First-principles data

compound  symmetry  theory  result
C6H8N3O9PPb  P-1  r²SCAN+rVV10  average Pb Bader charge 1.53 e; average C Bader charge 0.06 e; average P Bader charge 3.65 e; average O Bader charge -0.88 e; average N Bader charge 0.13 e; average H Bader charge 0.25 e
Zr-Ga compound Zr5Ga  P4/mmm  DFT (r2SCAN)  shortest Zr–Ga distance 2.94 angstrom; minimum Zr–Zr interatomic distance 3.20 angstrom